First-principles data

ωB97X-D3(BJ) run on gas-phase proton-transfer reaction W(CH3O)2Br3 + CH3OH → W(CH3O)3Br2 + HBr finished: W–Br interatomic distance for the bond that reacts in the first reactant = 2.39 angstrom, W–Br Mayer bond order in the first reactant (reacting bond) = 1.17, W partial charge in the first reactant (Hirshfeld scheme) = 0.57 e, second reactant's reacting H–O bond length = 0.96 angstrom, Mayer bond order (MBO) of the reactive H–O bond in the second reactant = 0.98